Ga3AlN2As2 (P3m1, #156), neutral arsenic vacancy defect (Vac_As) (next to 3 Al and 1 Ga), 32-atom cell, chemical potentials of the pure elements; GGA-PBE; formation energy E_f 1.68 eV
TaNb3AsP3 (Pmm2, #25), neutral niobium vacancy defect (Vac_Nb) (next to 4 As and 2 P), 32-atom cell, chemical potentials of the pure elements; PET-OMat-S (machine-learned potential); formation energy E_f 3.05 eV
Cd8SSeTe6 (Pmm2), neutral Cd vacancy (next to 2 Se and 2 Te), 32-atom cell, from the pure elements; PET-OMat-S+D3(BJ) (machine-learned potential); formation energy E_f 2.29 eV
TiTaNb2C2 (P3m1), neutral Ti vacancy, 24-atom cell, from the pure elements; GGA-PBEsol; formation energy E_f 5.03 eV